DFT results

Within r²SCAN+rVV10, a Cl atom (bonded to 3 Ru of the surface; one of 2 alike) of reacted WCl5 (split into Cl3W (on Ru) and 2 × Cl (on Ru)) on clean Ru(0001) (adsorbed at an areal density of 0.99/nm²) (remark: other products may be lower) is found to have a closest Cl–Ru contact distance to the surface of 2.43 Å, a longest Cl–Ru bond length to the surface of 2.49 Å and a height along the surface normal, measured from the adsorbate-free slab's topmost heavy atom of 1.9 Å.